At the r²SCAN level, LaMgPd₄Sn₂ [R3̄m] shows a spectral width of the hyperbolic regime of 0.00 eV and an average imaginary part of the interband relative permittivity (800–2500 nm) of 27.
According to r²SCAN, Y₂Pd₃Ge₅ [Ibam] has a spectral width of the hyperbolic regime of 0.00 eV and an average imaginary part of the interband relative permittivity (800–2500 nm) of 41.
According to r²SCAN, YSc4Ni5 [P4/mmm] has a spectral width of the hyperbolic regime of 0.00 eV and an average imaginary part of the interband relative permittivity (800–2500 nm) of 21.
According to r²SCAN, RhPt₂Al₄ [R3̄m] has a spectral width of the hyperbolic regime of 0.00 eV and an average imaginary part of the interband relative permittivity (800–2500 nm) of 21.
At the r²SCAN+rVV10 level, Ba2USe2S2 [I4/mmm] shows a spectral width of the hyperbolic regime of 0.30 eV and an average imaginary part of the interband relative permittivity (800–2500 nm) of 0.72.
According to r²SCAN, CuZn₂ [C2/m] has a spectral width of the hyperbolic regime of 0.00 eV and an average imaginary part of the interband relative permittivity (800–2500 nm) of 15.
According to r²SCAN, Na₂AsS₂ [C2/m] has a spectral width of the hyperbolic regime of 1.94 eV and an average imaginary part of the interband relative permittivity (800–2500 nm) of 0.26.
According to r²SCAN, Pt₂As [P6₃/mmc] has a spectral width of the hyperbolic regime of 0.00 eV and an average imaginary part of the interband relative permittivity (800–2500 nm) of 46.
According to r²SCAN, La2Ag2Sn [Immm] has a spectral width of the hyperbolic regime of 0.00 eV and an average imaginary part of the interband relative permittivity (800–2500 nm) of 31.
According to r²SCAN+U, Sr₂FeSnO₆ [P4/mmm] has a spectral width of the hyperbolic regime of 0.71 eV and an average imaginary part of the interband relative permittivity (800–2500 nm) of 1.4.
According to r²SCAN, Mg₃PdGa [Pm] has a spectral width of the hyperbolic regime of 0.00 eV and an average imaginary part of the interband relative permittivity (800–2500 nm) of 51.
At the r²SCAN level, La₅CO₄ [I4/m] shows a spectral width of the hyperbolic regime of 0.00 eV and an average imaginary part of the interband relative permittivity (800–2500 nm) of 5.7.
According to r²SCAN, Sr2Cu4Sn3Ge [P-4m2] has a spectral width of the hyperbolic regime of 0.00 eV and an average imaginary part of the interband relative permittivity (800–2500 nm) of 27.
According to r²SCAN+rVV10, Ba₂Pt₃AgSb₄ [P4̄m2] has a spectral width of the hyperbolic regime of 0.00 eV and an average imaginary part of the interband relative permittivity (800–2500 nm) of 26.
At the r²SCAN level, YRh2In5 [Immm] shows a spectral width of the hyperbolic regime of 0.00 eV and an average imaginary part of the interband relative permittivity (800–2500 nm) of 38.
At the r²SCAN level, Nb₅Rh₄Pt [P4/mmm] shows a spectral width of the hyperbolic regime of 0.00 eV and an average imaginary part of the interband relative permittivity (800–2500 nm) of 30.